Simulation summary

## hexagonal AsCsZn (P63/mmc), neutral Zn_As defect, supercell size: 24 atoms
BLYP results
remark: doubtful
total spin magnetic moment of the cell: 0.000 μB
maximum local spin moment: 0.000 μB

## rhombohedral Al2As5Ga4P (R3), neutral Ga_P defect, supercell size: 48 atoms
hybrid DFT (HSE06) results
remark: doubtful
total spin magnetic moment of the cell: 2 μB